Calculated properties

Crystal  Symmetry  System  Functional  Remark  Result
TaTeSe  -  2D slab  PBE  doubtful  work function 4.97 eV
trigonal IrPbPAs  P3m1, trigonal  -  PET-OMAD-S (machine-learned potential)  doubtful: it relaxed to a cell whose proportions differ from the given one's by over 8%; without LO-TO splitting  highest zone-center phonon frequency 386 cm-1
rhombohedral indium aluminum gallium selenide (In2AlGaSe6)  R3, rhombohedral  -  PBEsol  -  volume 23.1 Å³/atom
cubic platinum zinc silicide (PtZnSi)  F-43m, cubic  at the lattice parameters of PtCdSi  AM05  -  density of states within about 0.2 eV of the Fermi level 0.459 states/eV per atom; mean Fermi velocity 8.806 10⁵ m/s
monoclinic W2NbSiGe5  Cm, monoclinic  -  PET-MAD-S 1.6 (machine-learned potential)  -  volume 15.1 Å³/atom
rhombohedral Ba2SbTaO6  R-3, rhombohedral  -  r²SCAN  doubtful: it includes the strain energy of another functional's geometry  formation energy -2.75 eV/atom
In3Al3N4As2  P3m1  -  MACE-MPA-0 (machine-learned potential)  -  shear modulus (Hill average) 38.32 GPa; Young's modulus (Hill average) 102.0 GPa; elastic constant C11 140.7 GPa; elastic constant C12 75.84 GPa; elastic constant C13 72.17 GPa; elastic constant C33 188.2 GPa
orthorhombic strontium tin sulfide (Sr2SnS4)  Ama2, orthorhombic  under uniaxial strain of +2% in the [100] direction  HSE06@PBE  -  theoretical smallest direct gap 3.528 eV